Computed values

ferroelectric t-PbZr0.5Ti0.5O3(001) (P4mm) between (001)-oriented chromium plates with no voltage across them (17 cation planes thick, ending in (Zr,Ti)O2, ordered alloy, bcc Cr strained to fit the film, abrupt single-domain model, at the interface that the polarization points away from) was studied in r²SCAN+rVV10 (remark: not checked against measurements), where its areal density of contacts from the film's O to the electrode's Cr equals 12.6 per nm², its shortest length of contacts from the film's O to the electrode's Cr equals 1.88 Å, its mean length of contacts from the film's O to the electrode's Cr equals 1.88 Å, its areal density of contacts from the film's Ti to the electrode's Cr equals 12.6 per nm², its shortest length of contacts from the film's Ti to the electrode's Cr equals 2.92 Å and its mean length of contacts from the film's Ti to the electrode's Cr equals 2.92 Å.